DFT results

With r2SCAN, we obtain for a film of crystalline Mo₃V on a-Al₂O₃, interfacial oxygen 4.5 nm⁻² (remark: a learned potential made the glass) a work function of the parted electrode of 5.168 eV and a unrelaxed work of separation of 2.495 J/m².
With r2SCAN, we obtain for a film of largely disordered CaCu on a-HfO₂, interfacial oxygen 2 nm⁻² (remark: a learned potential made the glass) a work function of the parted electrode of 2.898 eV and a unrelaxed work of separation of 2.912 J/m².
With r2SCAN, we obtain for crystalline Mo3ZrN4 on amorphous HfO2 (remark: a learned potential made the glass) a work function of the parted electrode of 3.266 eV and a unrelaxed work of separation of 2.329 J/m².
With r2SCAN, we obtain for a film of crystalline V₃Ru on a-Al₂O₃, interfacial oxygen 2 nm⁻² (remark: a learned potential made the glass) a work function of the parted electrode of 4.692 eV and a unrelaxed work of separation of 2.454 J/m².
Calculations on largely disordered Tc3Ca on amorphous ZrO2 with 2 O/nm² between them with r2SCAN (remark: a learned potential made the glass) yield a work function of the parted electrode of 3.148 eV and a unrelaxed work of separation of 3.558 J/m².
Calculations on crystalline Ta on amorphous ZrO2 with 4.5 O/nm² between them with r2SCAN (remark: a learned potential made the glass) yield a work function of the parted electrode of 4.623 eV and a unrelaxed work of separation of 3.678 J/m².
With r2SCAN, we obtain for W3Pb on amorphous Al2O3 (remark: a learned potential made the glass) a work function of the parted electrode of 4.167 eV and a unrelaxed work of separation of 0.481 J/m².
With r2SCAN, we obtain for a film of Tl₃W on a-HfSiO₄ (remark: a learned potential made the glass) a work function of the parted electrode of 3.541 eV and a unrelaxed work of separation of 0.236 J/m².
With r2SCAN, we obtain for a film of WZn on a-Al₂O₃ (remark: a learned potential made the glass) a work function of the parted electrode of 4.055 eV and a unrelaxed work of separation of 1.129 J/m².
With r2SCAN, we obtain for a film of crystalline Ti₃W on a-Al₂O₃, interfacial oxygen 4.5 nm⁻² (remark: a learned potential made the glass) a work function of the parted electrode of 4.078 eV and a unrelaxed work of separation of 2.524 J/m².
Calculations on crystalline Ta3WN4 on amorphous HfO2 with 2 O/nm² between them with r2SCAN (remark: a learned potential made the glass) yield a work function of the parted electrode of 5.875 eV and a unrelaxed work of separation of 2.386 J/m².
With r2SCAN, we obtain for V3Al on amorphous ZrO2 (remark: a learned potential made the glass) a work function of the parted electrode of 3.926 eV and a unrelaxed work of separation of 2.949 J/m².
With r2SCAN, we obtain for a film of PtRu on a-HfO₂ (remark: a learned potential made the glass) a work function of the parted electrode of 4.993 eV and a unrelaxed work of separation of 1.785 J/m².
With r2SCAN, we obtain for crystalline Hf3AlC4 on amorphous Al2O3 with 7 O/nm² between them (remark: a learned potential made the glass) a work function of the parted electrode of 4.871 eV.
With r2SCAN, we obtain for a film of crystalline Mo₃AlN₄ on a-HfO₂, interfacial oxygen 7 nm⁻² (remark: a learned potential made the glass) a work function of the parted electrode of 5.120 eV.
With r2SCAN, we obtain for a film of crystalline TiVN₂ on a-Al₂O₃, interfacial oxygen 7 nm⁻² (remark: a learned potential made the glass) a work function of the parted electrode of 6.224 eV.
With r2SCAN, we obtain for Mo3Cd on amorphous HfO2 (remark: a learned potential made the glass) a work function of the parted electrode of 3.983 eV and a unrelaxed work of separation of 1.227 J/m².
Calculations on largely disordered AlBe on amorphous HfO2 with r2SCAN (remark: a learned potential made the glass) yield a work function of the parted electrode of 4.180 eV and a unrelaxed work of separation of 2.473 J/m².
Calculations on a film of Ta₃Mo on a-Al₂O₃ with r2SCAN (remark: a learned potential made the glass) yield a work function of the parted electrode of 3.914 eV and a unrelaxed work of separation of 2.739 J/m².
With r2SCAN, we obtain for a film of crystalline Ti₃ScN₄ on a-ZrO₂, interfacial oxygen 2 nm⁻² (remark: a learned potential made the glass) a work function of the parted electrode of 4.506 eV and a unrelaxed work of separation of 3.723 J/m².
With r2SCAN, we obtain for a film of crystalline Ti₃TaN₄ on a-HfSiO₄, interfacial oxygen 2 nm⁻² (remark: a learned potential made the glass) a work function of the parted electrode of 4.511 eV and a unrelaxed work of separation of 2.147 J/m².
Calculations on a film of crystalline Mo₃WC₄ on a-Al₂O₃, interfacial oxygen 4.5 nm⁻² with r2SCAN (remark: a learned potential made the glass) yield a work function of the parted electrode of 5.327 eV.
With r2SCAN, we obtain for a film of crystalline YZrN₂ on a-HfO₂ (remark: a learned potential made the glass) a work function of the parted electrode of 2.318 eV and a unrelaxed work of separation of 2.350 J/m².
With r2SCAN, we obtain for crystalline HfMoC2 on amorphous HfSiO4 with 4.5 O/nm² between them (remark: a learned potential made the glass) a work function of the parted electrode of 4.859 eV.
Calculations on a film of largely disordered CdHf on a-HfSiO₄, interfacial oxygen 7 nm⁻² with r2SCAN (remark: a learned potential made the glass) yield a work function of the parted electrode of 4.216 eV.
Calculations on a film of crystalline Mo₃TiC₄ on a-Al₂O₃ with r2SCAN (remark: a learned potential made the glass) yield a work function of the parted electrode of 4.074 eV and a unrelaxed work of separation of 0.867 J/m².
Calculations on a film of Ba₃Ru on a-Al₂O₃ with r2SCAN (remark: a learned potential made the glass) yield a work function of the parted electrode of 2.286 eV.
With r2SCAN, we obtain for a film of crystalline HfTiN₂ on a-HfO₂, interfacial oxygen 2 nm⁻² (remark: a learned potential made the glass) a work function of the parted electrode of 4.830 eV and a unrelaxed work of separation of 4.074 J/m².
Calculations on a film of largely disordered HfTl on a-ZrO₂, interfacial oxygen 4.5 nm⁻² with r2SCAN (remark: a learned potential made the glass) yield a work function of the parted electrode of 4.308 eV.
With r2SCAN, we obtain for a film of crystalline NiPt on a-ZrO₂ (remark: a learned potential made the glass) a work function of the parted electrode of 5.112 eV and a unrelaxed work of separation of 1.431 J/m².
Calculations on a film of crystalline HfMo on a-HfO₂, interfacial oxygen 4.5 nm⁻² with r2SCAN (remark: a learned potential made the glass) yield a work function of the parted electrode of 4.109 eV and a unrelaxed work of separation of 3.096 J/m².
Calculations on a film of Be₃Al on a-ZrO₂ with r2SCAN (remark: a learned potential made the glass) yield a work function of the parted electrode of 4.125 eV and a unrelaxed work of separation of 3.054 J/m².